Simulation summary

A two-dimensional (2D) nanosheet of WSSe (180°-twisted bilayer, S-on-Se stacking) was studied in PBE (remark: doubtful), where its electron affinity (EA) equals 3.15 eV. A two-dimensional (2D) nanosheet of BiSbTe3 (2L, θ = 180°, Te aligned over a deeper Te atom) was studied in LDA (remark: doubtful), where its electron affinity (EA) equals 4.58 eV. Within HSEsol, a two-dimensional (2D) nanosheet of ZnSnTe2 (two stacked monolayers, same orientation, tellurium over hollow sites) (remark: doubtful) is found to have an electron affinity (EA) of 5.41 eV. A two-dimensional (2D) nanosheet of Al2SeS (2L, parallel, top-layer Se over bottom-layer S) was studied in revPBE+D3(BJ) (remark: doubtful), where its electron affinity (EA) equals 4.07 eV. Within HSE03, a sheet of MoS2 (two layers, parallel, S over S) is found to have an electron affinity (EA) of 4.03 eV. A two-dimensional (2D) nanosheet of SnS2 (180°-twisted bilayer, S-on-Sn stacking) was studied in PBE+D3(BJ), where its electron affinity (EA) equals 5.27 eV. Within rev-vdW-DF2, a sheet of MoTe2 (two layers, turned 180°, Te over Te) is found to have an electron affinity (EA) of 4.01 eV. Within PBE, a two-dimensional (2D) nanosheet of WS2 (180°-twisted bilayer, S-on-W stacking) is found to have an electron affinity (EA) of 3.91 eV. A two-dimensional (2D) nanosheet of InS (parallel-stacked bilayer, S on top of S) was studied in PBEsol+D3(BJ), where its electron affinity (EA) equals 4.65 eV. A two-dimensional (2D) nanosheet of GaInS2 (double layer, 180° relative rotation, S facing a hollow of the other layer) was studied in LAK (remark: doubtful), where its electron affinity (EA) equals 4.53 eV. Within PBE+D3, a two-dimensional (2D) nanosheet of Sb2SeTe2 (2L, parallel, top-layer Te over bottom-layer Sb) (remark: doubtful) is found to have an electron affinity (EA) of 4.90 eV. A sheet of Bi2SeTe2 (two layers, parallel, Te over Se) was studied in HSE06@PBE (remark: doubtful), where its electron affinity (EA) equals 5.00 eV. Within PBE, a two-dimensional (2D) nanosheet of PtO2 (untwisted bilayer, O over a subsurface O site of the other layer) is found to have an electron affinity (EA) of 5.42 eV. A two-dimensional (2D) nanosheet of GaSe (parallel-stacked bilayer, Se on top of Se) was studied in PBE+D3(BJ), where its electron affinity (EA) equals 3.92 eV. A two-dimensional (2D) nanosheet of PbCl2 was studied in rev-vdW-DF2, where its electron affinity (EA) equals 4.47 eV. Within PBEsol, a two-dimensional (2D) nanosheet of GeBi2SeTe3 (remark: doubtful) is found to have an electron affinity (EA) of 4.52 eV. Within PBE+D3(BJ), a two-dimensional (2D) nanosheet of PtS2 (bilayer, one layer rotated by 180°, S directly above S) is found to have an electron affinity (EA) of 4.65 eV. Within PBE+D3, a two-dimensional (2D) nanosheet of SnSe2 (2L, parallel, top-layer Se over bottom-layer Sn) is found to have an electron affinity (EA) of 5.24 eV. A two-dimensional (2D) nanosheet of GeC (double layer, 180° relative rotation, C facing a hollow of the other layer) was studied in rev-vdW-DF2, where its electron affinity (EA) equals 4.04 eV. Within PBE+D3(BJ), a two-dimensional (2D) nanosheet of SnSiCS (remark: doubtful) is found to have an electron affinity (EA) of 3.53 eV. A two-dimensional (2D) nanosheet of MoSeTe (180°-twisted bilayer, Te-on-Mo stacking) was studied in LDA (remark: doubtful), where its electron affinity (EA) equals 4.81 eV. A two-dimensional (2D) nanosheet of BiSbSe3 (bilayer, one layer rotated by 180°, Se directly above Se) was studied in r²SCAN (remark: doubtful), where its electron affinity (EA) equals 4.97 eV. A two-dimensional (2D) nanosheet of Ga2SeS (2L, parallel, top-layer S over bottom-layer Se) was studied in PBE+D3(BJ) (remark: doubtful), where its electron affinity (EA) equals 3.69 eV. A two-dimensional (2D) nanosheet of CuI (bilayer, one layer rotated by 180°, I directly above I) was studied in HSE03, where its electron affinity (EA) equals 2.53 eV.